According to r²SCAN, Y2W2C3 (space group C2/m, No. 12) has a formation energy of -0.43 eV/atom.

According to r2SCAN+U, CaMo2O4 (space group Fd-3m, No. 227) has a formation energy of -2.35 eV/atom.

According to r²SCAN, W2AlB2 (space group P4/mbm, No. 127) has a bulk modulus of 304 GPa.

At the r2SCAN+U level, Cu2VO3(AsO4) (space group Cm, No. 8) shows a calculated Kane energy of the transition across the least direct gap of 0.05 eV, a calculated height of the onset of absorption above the band gap of 0.19 eV, a birefringence at 589 nm of 0.195 and a refractive index at 589 nm of 2.37.

At the HSE level, Cu2FeGeS4 (space group Pmn21) shows a calculated band gap of 2.08 eV.

At the r2SCAN+rVV10 level, LiY3Te4 (space group R-3m, No. 166) shows a net magnetic moment of 0.00 μB/atom.

At the r²SCAN level, LaAgOSe (space group P4/nmm, No. 129) shows a lattice thermal conductivity along a at 300 K by the Boltzmann equation in r2SCAN of 2.32 W/(m K), a lattice thermal conductivity along b at 300 K by the Boltzmann equation in r2SCAN of 2.32 W/(m K), a lattice thermal conductivity along c at 300 K by the Boltzmann equation in r2SCAN of 0.54 W/(m K), a free path beyond which half of the heat is carried at 300 K by the Boltzmann equation in r2SCAN of 3.1 nm, a mean lattice thermal conductivity with one isotope of each element at 300 K by the Boltzmann equation in r2SCAN of 1.73 W/(m K) and a share of the heat-carrying phonons' scattering that is by four-phonon collisions at 300 K by the Boltzmann equation in r2SCAN of 15.7 %.

At the r²SCAN level, Ca2HgTl (space group Fm-3m) shows a spin polarisation of the current, negative for the minority spin of 0.00 %, a lowest plasma frequency of any direction of 6.20 eV, a highest plasma frequency of any direction of 6.20 eV, a resistivity times mean free path of 12.0 10⁻¹⁶ Ω m², a resistivity times mean free path, along the best axis of 12.0 10⁻¹⁶ Ω m² and a resistivity times mean free path, along the worst axis of 12.0 10⁻¹⁶ Ω m².

According to r²SCAN, SrBe13 (space group Fm-3c, No. 226) has a highest vibration at Γ, without the longitudinal shift of 692 cm⁻¹, a lowest optical vibration of 159 cm⁻¹ and a root-mean-square frequency of the vibrations of 485 cm⁻¹.

At the r2SCAN+rVV10 level, In2GeTe (space group I-42d, No. 122) shows a lattice thermal conductivity along a at 300 K by the Boltzmann equation in r2SCAN of 5.63 W/(m K), a lattice thermal conductivity along b at 300 K by the Boltzmann equation in r2SCAN of 5.63 W/(m K), a lattice thermal conductivity along c at 300 K by the Boltzmann equation in r2SCAN of 4.90 W/(m K), a free path beyond which half of the heat is carried at 300 K by the Boltzmann equation in r2SCAN of 96.4 nm, a mean lattice thermal conductivity with one isotope of each element at 300 K by the Boltzmann equation in r2SCAN of 5.45 W/(m K) and a share of the heat-carrying phonons' scattering that is by four-phonon collisions at 300 K by the Boltzmann equation in r2SCAN of 22.6 %.

According to r2SCAN+rVV10, the (001) surface plane of KSbSe2 (space group P-1, No. 2) has a surface energy of 0.26 J/m2.

According to r²SCAN, the (10-10) surface of Zr5Te6 (space group P-3m1) has a work function of 4.21 eV.

At the HSE level, YAlTe3 (space group Ama2, No. 40) shows a calculated least direct gap of 1.65 eV.

According to r²SCAN, Cu2ZnSiTe2S2 (space group Fmm2, No. 42) has a bulk modulus of 67 GPa.

According to r2SCAN+rVV10, MgCd2Te3 (space group Cc, No. 9) has a lattice thermal conductivity along a at 300 K by the Boltzmann equation in r2SCAN of 3.57 W/(m K), a lattice thermal conductivity along b at 300 K by the Boltzmann equation in r2SCAN of 3.35 W/(m K), a lattice thermal conductivity along c at 300 K by the Boltzmann equation in r2SCAN of 3.71 W/(m K), a free path beyond which half of the heat is carried at 300 K by the Boltzmann equation in r2SCAN of 154.4 nm, a mean lattice thermal conductivity with one isotope of each element at 300 K by the Boltzmann equation in r2SCAN of 3.52 W/(m K) and a share of the heat-carrying phonons' scattering that is by four-phonon collisions at 300 K by the Boltzmann equation in r2SCAN of 24.0 %.

According to r²SCAN, AgBC4N4 (space group P-43m) has a shear modulus of 3 GPa and a Young's modulus of 9 GPa.

At the r2SCAN+U, with HSE06's ε∞ level, CuHgMn2O6 (space group C2/m, No. 12) shows a highest vibration at Γ, with the longitudinal shift of 687 cm⁻¹ and a static birefringence of 0.87.

At the r²SCAN level, RhPdB (space group Fdd2, No. 43) shows a density of 10.09 g/cm³, an energy above competing phases of -16 meV/atom, a cohesive energy of 5.60 eV/atom and a states at Fermi level of 0.416 per eV per atom.

According to HSE, TlGaO2 (space group Ima2, No. 46) has a calculated band gap of 3.26 eV.

According to G0W0@r2SCAN, with spin-orbit coupling where it matters, at 300 K, bismuth tungsten oxide (space group Aea2, No. 41) has a density-of-states mass of the holes by G0W0 of 3.52 mₑ.

At the r²SCAN level, Ti3Zn2O (space group P4_132, No. 213) shows a volume of 13.1 Å³/atom.

According to Ziman's formula (on r2SCAN's electron-phonon coupling, with PBEsol's spin-orbit correction), TaRhGa (space group Pnma, No. 62) (spin-orbit: if heavy) has a rise of the phonon-limited resistivity with temperature at 300 K in r2SCAN, with any correction for spin-orbit coupling of 0.349 % per K.

At the r²SCAN level, Rb6KO (space group C2/c) shows a product of λ and the phonons' mean square energy in r2SCAN of 14 meV² and a logarithmic mean energy of the phonons that couple in r2SCAN of 5.1 meV.

According to r2SCAN+rVV10, In2BiP (space group I-42d, No. 122) has a volume of 31.0 Å³/atom.